Compound  Symmetry  Case  Method  Remark  Result
Σ31 (7-32)[11-2] symmetric tilt grain boundary in bcc Mo  -  -  DFT (PBEsol)  the same calculation in r2SCAN missed its lab check  γ$_{GB}$ 2.022 J/m²
Sb substituting for Si at the coincidence interface of tetragonal MoSi2(110) with Si-terminated 3C-SiC(111)  -  one solute atom per 0.71 nm², matched at 4:9 surface cells, rotated by 0.1°, SiC strained by -2% and -2.3%  r2SCAN meta-GGA  this method missed its lab check; an idealized interface, with no sites tried inside the SiC  Rice-Wang change in work of separation per solute atom, solute on the MoSi$_{2}$ fracture surface (negative if embrittling) -1.38 eV; change in Griffith work of interfacial separation due to the solute, per unit area, solute on the MoSi$_{2}$ free surface after cleavage -0.31 J/m²
AlCl3 at the OH-terminated 4H-SiC(0001) surface, one OH per topmost Si  -  adsorbed as the whole molecule, 1.02 per square nanometre  RPA+rSE@PBEsol//r²SCAN+rVV10  not checked against measurements; an idealized termination; counts from the monomer, though the vapour can be largely dimers  adsorbate binding energy E$_{b}$ (more negative = stronger binding) -1.62 eV
GaOBr⁺ → GaO⁺ + Br (gas phase)  -  -  ωB97M-V//ωB97X-D3(BJ)  not checked against measurements; unsure, as CCSD(T) disagrees  dissociation energy (T = 0 K) 2.99 eV
W_2 on bare Si(100)-p(2×2) featuring buckled surface dimers, no passivation  -  lowest form found, unreacted with the surface  HSE06+D3(BJ)//r²SCAN+rVV10  the same calculation in r2SCAN+rVV10 missed its lab check; may include a change of the surface itself; rests on an intact structure that is metastable against reacting with the surface; the program warned about an electronic state  −E$_{form}$ per atom of the adsorbed cluster, relative to isolated adatoms (positive = stable) 0.54 eV; energy required to detach a single atom from the cluster onto the bare surface as an isolated adatom 1.07 eV; binding energy per atom relative to free atoms (positive = bound) 5.89 eV
aqueous cleavage of the Si-H bond of Si(SiH3)(NH2)(OH)-H (a cluster model of silicon with nitrogen) by HF  -  3 further explicit waters, etchant at 1 mol/L, associative path  r²SCAN-D4/SMD//B3LYP-D4  this method missed its lab check; the change with temperature is unreliable; probably overstates the barrier, as another protonated group would leave first  log10(k$_{Eyring}$/s⁻¹) per bond at 80 °C with 1 mol/L etchant -0.1
fluorinated w-ZnO(10$\bar{1}$0) (11.9 F/nm²)  -  ligand transfer F* + TiCl4 → Cl* + TiFCl3, which hands Cl to a top Zn atom (originally bonded to 4 F and 1 O), 1.34 nm² cell  rev-vdW-DF2//r²SCAN+rVV10  r2SCAN+rVV10 missed its lab check on barriers; a higher saddle may lie on the way; a lower path may exist; the barrier may be largely the molecule's release from another site; the saddle covers only part of the step; the surface is metastable, as it has a lower form  apparent activation barrier relative to the separated reactants -0.33 eV; activation energy of the reverse reaction, measured from an intermediate 0.85 eV
ScAl7N8  Cm  Fe on Sc's site, an ordered alloy  HSE06 hybrid DFT  this method missed its lab check on levels  ZPL energy for hole capture by the -1 charge state 3.57 eV; d$_{FC}$ (hole capture, initial charge state -1) 0.67 eV; average phonon energy ⟨ħω⟩ for hole trapping at a defect of charge -1 88 meV; lower bound on the Huang–Rhys factor S for hole capture in charge state -1 7.7; classical activation energy for non-radiative capture of a hole by the defect with charge -1 3.14 eV; PL peak position for radiative hole capture by the -1 charge state 2.90 eV